Calculated properties

crystal & symmetry & case & functional & remark & result \\
\hline
wurtzite GaN & - & stress-free, uniform polarization reversal through the layered hexagonal structure & DFT-r2SCAN & - & spontaneous polarization Ps (half the switched charge along c) 133.5 μC cm⁻² \\
gaseous MoHF2 & - & name: difluorohydridomolybdenum & ωB97M-V//ωB97X-D3(BJ) & - & Mo 4d AO contribution to the ionized MO (vertical ionization) 78 %; F 2p AO contribution to the ionized MO (vertical ionization) 18 %; RMS radius of the orbital vacated by vertical ionization 1.2 Å \\
methylated amorphous SiO2 (a model of SiOCH), with 2.8 Si-CH3 and 1.4 OH per nm² & - & reaction C-H* + RuO4 → C-(RuO4·H)* at a full inhibitor layer of octylphosphonic acid (bound by OctPO3H2 + OH* → PC8H18O3* + H2O; 0.7 per nm²), 1.45 nm² cell, gas at 10 Pa & transition-state theory on rev-vdW-DF2//r2SCAN+rVV10 & not checked against measurements; an unconfirmed saddle; one patch of a glass that a learned potential made; the slab may have a lower form; with estimated vibrations & log k (base 10, k in s⁻¹) for the surface reaction from the adsorbed state at 250 °C 1.8 \\
reaction Si3H8* → SiH3SiHSiH3* + H* on Si-terminated CoSi2(111) precovered with 6.3 CH2CHCH2 per nm² & - & 1.12 nm² cell & r2SCAN+rVV10//rev-vdW-DF2 & the same calculation in rev-vdW-DF2 missed its lab check on clean surfaces' barriers; the surface itself rearranges; the search may have missed a lower arrangement of the layer; the barrier may be too low, as DFT didn't follow the whole path & activation barrier relative to the adsorbed reactant 2.35 eV; Ea,app (from the gas-phase reactant) 1.91 eV \\
Al4Ca & #139 & - & RPBE & not checked against measurements & total EPC strength λ 0.449; transport electron-phonon coupling constant λtr along a 0.514; λtr,c 0.420; ω_log 12.6 meV \\
Cu-terminated θ-CuAl2(211) with a flat, clean surface & - & cut with its top layer 0.21 Å above the next (Al) layer, primitive surface cell & r2SCAN + Boltzmann transport & this method missed its lab check on pure metals & degree of diffuse electron scattering, 1 - p (0 when purely specular) 0.863; dρ/d(1/t) per surface in the thick-film limit, averaged over transport directions 12.55 μΩ cm nm; Δρ·d per surface, thick-film limit, I ∥ [1-1-1] 12.52 μΩ cm nm; added resistivity times thickness per surface of a thick film (current perpendicular to [1-1-1]) 12.58 μΩ cm nm; diffuse fraction (1 − p) for the unrelaxed atomic positions, 0 for mirror-like reflection 0.821; (ρ − ρ_bulk)·d per surface of a thick film in the fully diffuse limit 14.54 μΩ cm nm \\
bare Ru(0001) slab & - & surface Ru atom (bonded to H and 9 Ru; level with the adsorbate-free surface's top heavy atom; one of 3 alike) beside the adsorbed product of the step N2H4 → NHNH2* + H* (N2H4 dissociates at a bond to H), coverage 0.99 per nm² & r2SCAN on r2SCAN+rVV10 geometries & the product may have lower forms & ground-state QTAIM charge of Ru 0.01 e; QTAIM charge of Ru in the presence of the core hole, including the hole's charge -0.27 e; difference between the highest and lowest initial-state Ru 3d5/2 shifts of like atoms 0.07 eV \\
Al(N(CH3)2)F* → AlF* + N(CH3)2* on the Al-terminated Al3Ta(110) surface & - & - & RPBE//rev-vdW-DF2 & this method puts whole depositions too far uphill & reaction energy at infinite separation of the adsorbed species 0.50 eV \\
Pt in place of one Rh atom in the top plane of the Rh(110) surface & - & - & rev-vdW-DF2 & this method missed its lab check on pure metals; run without spin, though it may be magnetic & reaction energy ΔE for host + Pt(s) → Pt-substituted host + Rh(s) -0.34 eV; segregation energy E_seg with respect to the same type of site at a depth of 5.2 Å (negative if this site is favoured) -0.31 eV \\
a-In–Ga–Zn–O with cation ratio In:Ga:Zn = 2:3:1 & - & H atom (of a hydroxyl; nearest O at 0.985 and 1.66 Å; its O has Zn at 2.02 Å (which has 5 O), In at 2.29 Å (5 O), In at 2.34 Å (4 O)) at interstitial H (charge -1; as a hydroxyl; nearest metals Zn at 2.4 Å, In at 2.5 Å, In at 2.5 Å, In at 2.6 Å and In at 2.9 Å) & HSE06 on r2SCAN geometries & such values missed their lab check, which had only other elements; a learned potential made the glass; metals trap two of the electrons, and in HSE06 such forms are almost never as stable as charge +1; includes a lasting rearrangement of the glass & electric quadrupole coupling constant C_Q of the ²H nucleus 0.223 MHz; EFG tensor asymmetry 0.01 \\
LaZn2 & #74 & r2SCAN structure, axes a < c < b & r2SCAN + SOC & - & Fermi velocity averaged over the Fermi surface 3.88 ×10⁵ m/s \\
Si–O bond cleavage in SiF3-OSi(OH)3 (a cluster model of SiO2) by aqueous F⁻ in the presence of NH4⁺ & - & 3 further explicit waters, etchant at 1 mol/L, its parts already together, associative path & LC-ωPBE-D3(BJ)/SMD//B3LYP-D4 & this method missed its lab check & free energy of the adduct INT4 relative to the isolated reactants at 25 °C -4.8 kJ/mol; relative free energy ΔG of the Si–O bond-breaking transition state TS5 at 25 °C (separated reactants taken as zero) -1.3 kJ/mol; relative free energy of the product complex (PC) at 25 °C, with the sum of the isolated reactants set to zero -26.4 kJ/mol \\
La3HfBi5 & P63/mcm & r2SCAN structure & r2SCAN + SOC & without dispersion, so weakly bound layers or chains may lie too far apart & G/A (ballistic) across (0001) 0.290 ×10¹⁵ S/m²; G/A (ballistic) across (10-10) 0.0915 ×10¹⁵ S/m²; G/A (ballistic) across (11-20) 0.0922 ×10¹⁵ S/m²; G/A (ballistic) across (10-11) 0.250 ×10¹⁵ S/m² \\
SiPh(OMe)3 adsorbed on 4H-SiC(0001), with one OH on each top Si atom & - & coverage 0.56 per nm², intact & r2SCAN+rVV10 & an idealized termination & length of the shortest O-H···O H-bond, measured from the surface H atom to the acceptor 1.98 Å; largest change in d(Si–O) from the free to the adsorbed molecule 0.014 Å \\
bare RuAl(110) & - & C atom (in C2H6Al; bonded to 3 H and Al, and to Ru of the surface) of reacted AlHMe2 (split into C2H6Al (on Ru) and H (on Ru)), coverage 1.00 per nm² & RPBE ΔSCF on r2SCAN+rVV10 geometries & not checked against measurements; other products may be lower & core-level C 1s binding-energy shift (relative to C bonded to 3 H and Al in gaseous AlHMe2, after adding the adsorbate-free surface's work function) -1.47 eV \\
a-GaZnO (Ga:Zn = 1:2) & - & O atom (bonded to 2 Ga and 2 Zn; 3.37 Å from the defect) at interstitial H (charge -1; as a hydroxyl; nearest metals Ga at 2.4 Å, Zn at 2.5 Å, Zn at 2.5 Å, Zn at 2.6 Å and Zn at 3.0 Å) & HSE06 on r2SCAN geometries & such values missed their lab check; a learned potential made the glass; it may ionize in a larger cell; metals trap two of the electrons, and in HSE06 such forms are almost never as stable as charge +1 & ¹⁷O QCC (C_Q) -3.03 MHz \\
reaction CN* → C* + N* on Si/Ti-terminated C54-TiSi2(131) (axes a < b < c) & - & - & RPBE//rev-vdW-DF2 & not checked against measurements; the surface itself rearranges & reaction energy at infinite separation of the adsorbed species -0.44 eV \\
Si replacing Ni at the coincidence interface of NiAl(110) with O-terminated α-quartz SiO2(0001) & - & one solute atom per 1.74 nm², matched at 15:8 surface cells, rotated by 30°, SiO2 strained by 2.9% and 0.8% & DFT-r2SCAN & not checked against measurements; an idealized interface, with no sites tried inside the SiO2; the partner has distorted; the conductor would break within itself first; the fracture surfaces are metastable; the bare oxygen-rich face may have a lower form & energy to move a solute from a substitutional site in bulk NiAl to the NiAl fracture surface (negative if bound) -3.46 eV \\
dissociation of adsorbed CpH into adsorbed Cp and H on the Al-terminated Al3Ti(110) surface & - & - & harmonic transition-state theory on rev-vdW-DF2 & this method missed its lab check on barriers; a lower minimum than the products' lies just after the saddle & log10 of the backward rate constant in site⁻¹ s⁻¹ at 300 °C and unit coverages 6.2 \\
gas-phase reaction BiCl2(SH) → BiCl2 + SH & - & - & a collision-limit estimate on r2SCAN-D4//PBE0-D3(BJ) & not checked against measurements & log10 of an upper bound on the high-pressure rate constant in s⁻¹ at 200 °C -7.4; log10 of an upper bound on the high-pressure rate constant in s⁻¹ at 300 °C -3.1; log10 of an upper bound on the high-pressure rate constant in s⁻¹ at 400 °C -0.1 \\
an isolated pair of neutral Sr and Cs atoms & - & lowest electronic state found, relative to the separate atoms & scalar-relativistic PBE0 & not checked against measurements & interaction potential at an internuclear distance of 3.75 Å 0.236 eV; interaction potential at an internuclear distance of 4 Å 0.028 eV; interaction potential at an internuclear distance of 4.4 Å -0.139 eV \\
gas-phase dissociative electron attachment e⁻ + Si(vinyl)Cl2 → SiCl2⁻ + C2H3 & - & - & PBE0-D3(BJ)//ωB97X-D3(BJ) & not checked against measurements & Eth (thermochemical, 0 K) 1.20 eV \\
amorphous Si3N4 with 4.3 NH2 and 4.3 NH per nm², carrying the product of Mo(C6H6)2 → Mo(C6H6)* + C6H6 & - & reaction Mo(C6H6)* + H2 → Mo(H2)* + C6H6 (with the co-reactant's H-H bond parted), 1.16 nm² cell & optB88-vdW//r2SCAN+rVV10 & not checked against measurements; a higher saddle may lie on the way; a lower path may exist; a structure isn't fully relaxed; its edge-sharing tetrahedra may be unusually reactive; its electronic state is in doubt; one patch of a glass that a learned potential made; the precursor's own reaction is doubtful; the products lie above the transition state; the saddle may be that of another motion; the slab has a lower form & energy of the transition state with respect to the separated reactants 1.85 eV \\
zinc-blende InP & F-43m & interstitial Si & r2SCAN+rVV10 with HSE06 band edges & a lower state may be missing & maximum stable charge state 2 e \\
P21/c HfO2 with 3.12% of the cations replaced by Mg, charge-balanced by O vacancies at 1.56% site concentration & - & clamped to the polar phase's (001) plane at -2% biaxial strain, in its own lowest orientation, one quasi-random Hf31MgO63 cell & DFT (LDA) & not checked against measurements & mean strain-clamped static permittivity, electronic plus ionic 16.4; clamped out-of-plane static dielectric constant with the long axis normal to the film and the 2-fold axis in-plane 14.2; average high-frequency dielectric constant ε∞ 4.95; lowest principal static dielectric constant at constant strain 13.8; ε2^S (static, ε1^S ≤ ε2^S ≤ ε3^S, principal values) 17.2; highest principal static k value at fixed strain 18.2 \\
gas-phase reaction In(NEt2) → In + NEt2 & - & - & ωB97M(2)//PBE0-D3(BJ) & not checked against measurements; spin-orbit coupling is treated only roughly & bond dissociation enthalpy (BDE) at 298 K 249.2 kJ/mol \\
the reaction Ti(CH3CH(CH3)O)3(NH3)* → Ti(CH3CH(CH3)OH)(CH3CH(CH3)O)2(NH2)* on N/Ti-terminated TiN(100) & - & - & RPBE//rev-vdW-DF2 & - & activation barrier relative to the adsorbed reactant 0.86 eV \\
coincidence interface of Cu(111) with Si-terminated 3C-SiC(111) & - & matched at 13:9 surface cells, rotated by 13.9°, SiC strained by -1.4% and -1.4% & RPBE & the same calculation in r2SCAN missed its lab check; an idealized interface; its electronic or magnetic state is unsure & work of adhesion, Wad 2.64 J/m^2 \\
ZnO bulk phase & P63mc & etch reaction ZnO(s) + 2 HCl(g) + THF(g) → ZnCl2(THF)(g) + H2O(g) & ωB97M-V//r2SCAN+rVV10 & only r2SCAN+rVV10 has a lab check's verdict & overall energy of reaction per atom etched -0.80 eV \\
am-InGaZnO4 with a surface OH concentration of 6.9 per nm² & - & C atom (in C6H17N2OZr; bonded to 3 H and N; one of 2 alike) of the adsorbed product of the step O-Zr(NEtMe)3* + H2O → O-Zr(NEtMe)2(OH)* + HNEtMe (earlier: Zr(NEtMe)4 binds at O-H and loses NEtMe as HNEtMe), coverage 0.86 per nm² & PBEsol ΔSCF on r2SCAN+rVV10 geometries & its lab check passed, but had no case like this; one small patch, and a learned potential made the glass; the surface is metastable, as it has a lower form; the product may have lower forms & C 1s BE (vs. E_vac of the adsorbate-free surface, one-point calibration to experiment) 290.36 eV \\
monoclinic (P21/c) ZrO2 where Y and Gd occupy 6.25% and 6.25% of the cation sites and compensating vacancies occupy 3.12% of the O sites & - & stress-free, one quasi-random Zr28Y2Gd2O62 cell & DFT (LDA) & not checked against measurements & shortest axis of the pseudocubic unit cell 5.135 Å; intermediate pseudocubic lattice parameter 5.193 Å; length of the longest pseudocubic cell edge 5.276 Å \\
one Pd atom on free-standing monolayer h-BN with a 21.8° tilt boundary of pentagons and heptagons, with N-N bonds & - & - & HSE06+rVV10 on r2SCAN+rVV10 geometries & not checked against measurements & through-layer migration barrier for an atom landing on the upper face, relative to its landing site 3.94 eV; energy barrier for penetration through the sheet from below, measured from the landing site 3.93 eV \\